First-principles data

junction between InP and InxAl1−xAs (x = 0.5), strained to InAs (110) by HSE06 + spin-orbit coupling → conduction-band edge of In0.5Al0.5As above that of InP 0.159 eV, valence-band edge of InP above that of In0.5Al0.5As -0.187 eV, theoretical band gap of InP 0.844 eV, theoretical band gap of In0.5Al0.5As 0.816 eV
PdTa on amorphous Al2O3 by r2SCAN with HSE06 band edges (remark: a learned potential made the glass; doubtful) → hole Schottky barrier 4.08 eV
Al0.1875Ga0.8125As0.1875P0.8125/GaAs0.1875P0.8125 on AlP(110) by HSE06 + spin-orbit coupling → conduction-band edge of GaAs0.1875P0.8125 above that of Al0.1875Ga0.8125As0.1875P0.8125 0.0996 eV, valence-band edge of Al0.1875Ga0.8125As0.1875P0.8125 above that of GaAs0.1875P0.8125 -0.105 eV, theoretical band gap of Al0.1875Ga0.8125As0.1875P0.8125 2.10 eV, theoretical band gap of GaAs0.1875P0.8125 2.09 eV
calcite-type gallium borate by r²SCAN → formation energy per atom -2.3 eV per atom
Mg2ZnSe2S (space group Cmc21), (310) surface by r²SCAN → specific surface energy 0.5 J/m^2
hexagonal C(0001)/hexagonal K3Sb(0001) interface by r2SCAN+rVV10 (remark: this method failed a lab check: work of separation) → ideal work of separation 0.293 J/m^2
junction between InP and InxGa1−xAs (x = 0.5625), strained to InP (110) by HSE06 + spin-orbit coupling → conduction-band edge of In0.5625Ga0.4375As above that of InP -0.321 eV, valence-band edge of InP above that of In0.5625Ga0.4375As -0.455 eV, theoretical band gap of InP 1.38 eV, theoretical band gap of In0.5625Ga0.4375As 0.608 eV
1L-SrFI/1L-ZrNBr by r2SCAN+rVV10 with HSE06 band edges (remark: this method failed a lab check: barrier for holes) → valence-band edge of ZrNBr above that of SrFI 0.189 eV